Simulation summary

CCSD(T) gives SiF4 [I-43m, no. 217] a lattice energy at the CCSD(T) level of 28.3 kJ mol⁻¹.